DFT results

| Formula | Symmetry | Case | Functional | Remark | Principal ⁹¹Zr hyperfine value (smallest in size) [MHz] | Principal ⁹¹Zr hyperfine value (middle in size) [MHz] | Principal ⁹¹Zr hyperfine value (largest in size) [MHz] |
|---|---|---|---|---|---|---|---|
| monoclinic zirconium dioxide | P2_1/c, #14 | point defect Nb(Zr), charge 0, spin 1/2, about C1 symmetry, nucleus: Zr with 7 O at 2.04 to 2.28 Å, 3.32 Å from the atom with the most spin | hybrid DFT (HSE06) | hardly checked against measurements for such a metal; the isotropic part is numerically unsure by about 3 MHz; the isotropic part lacks core polarization | -3.42 | -3.77 | -4.82 |
| HZO (HfZrO4) | Pc, #7 | (Al(Zr)–Ga(Hf)) defect complex, polar orthorhombic phase, Hf and Zr in alternate (001) planes, charge -1, spin 1/2, about C1 symmetry, nucleus: Zr with 7 O at 2.01 to 2.42 Å, 2.42 Å from the atom with the most spin | hybrid DFT (HSE06) | this charge is never the stable one; the isotropic part is numerically unsure by about 3 MHz; the isotropic part lacks core polarization | 6.38 | 6.77 | 7.41 |